First-principles data

At the r²SCAN level, a defect pair of Cd-site Ag and a Te vacancy defect in Cd1 Te1 (charge +1, atom: Cd with 3 Te at 2.76 to 2.77 Å, 3.5 Å from the defect) shows a QTAIM atomic charge of Cd in the ground state of 0.57 e and a Cd Bader charge variation ΔQ with respect to the perfect lattice of -0.03 e.